With r2SCAN+U shifted to the HSE06 gap, we obtain for monoclinic Ba₃V₄P₆O₂₄ (P2₁, #4) a n (λ = 589 nm, E at 15° to c) of 1.75, a b-axis refractive index at 589 nm of 1.76 and a refractive index at 589 nm in a direction 15° from the a axis of 1.78.

Calculations on LiTlMoCl6 (C2) with r2SCAN+U+rVV10 shifted to the HSE06 gap yield a refractive index at 589 nm in a direction 38° from the a axis of 1.87, a n (λ = 589 nm, E at 36° to c) of 1.98 and a b-axis refractive index at 589 nm of 2.04.

Calculations on monoclinic PuLi₂Na₃O₆ (C2/m, #12) with r2SCAN shifted to the HSE06 gap yield a 589 nm index of refraction with vibration direction nearly normal to (001) of 2.07, a b-axis refractive index at 589 nm of 2.13 and a refractive index at 589 nm in a direction 4° from the a axis of 2.14.

Calculations on monoclinic PmSeO₃F (P2₁/m, #11) with r2SCAN shifted to the HSE06 gap yield a RI at 589 nm (almost normal to the bc plane) of 1.60, a b-axis refractive index at 589 nm of 1.73 and a n (λ = 589 nm, E at 8° to c) of 1.79.

With r2SCAN shifted to the HSE06 gap, we obtain for tetragonal GaCd₂LiO₄ (I4̄, #82) a RI at 589 nm (polarization ⊥ c) of 2.05 and a refractive index for 589 nm light polarised parallel to the c-axis of 2.04.

With r2SCAN+rVV10 shifted to the HSE06 gap, we obtain for orthorhombic Tl₄RbCl₅ (Immm, #71) a refractive index along the a axis at 589 nm of 2.05, a b-axis refractive index at 589 nm of 2.06 and a refractive index for 589 nm light polarised parallel to the c-axis of 2.05.

With r2SCAN+U+rVV10 shifted to the HSE06 gap, we obtain for orthorhombic CrRb₂I₂Cl₂ (Cmce, #64) a refractive index along the a axis at 589 nm of 1.90, a b-axis refractive index at 589 nm of 1.96 and a refractive index for 589 nm light polarised parallel to the c-axis of 1.96.

Calculations on monoclinic PaSm₂K₂Se₆ (C2/m, #12) with r2SCAN+rVV10 shifted to the HSE06 gap yield a refractive index at 589 nm normal to the ab plane of 2.17, a refractive index along the a axis at 589 nm of 2.57 and a b-axis refractive index at 589 nm of 2.57.